Computed values

A Cu atom occupying an In lattice site in AlInP₂ (space group P4̄m2) was studied in DFT-HSE06, where its nearest-neighbor Cu-P distance (charge state 0) equals 2.35 Å, its displacement of Cu from the lattice site in charge state 0 equals 0.01 Å, its nearest-neighbor Cu-P distance (charge state -1) equals 2.35 Å, its displacement of Cu from the lattice site in charge state -1 equals 0.01 Å, its nearest-neighbor Cu-P distance (charge state -2) equals 2.34 Å and its displacement of Cu from the lattice site in charge state -2 equals 0.01 Å.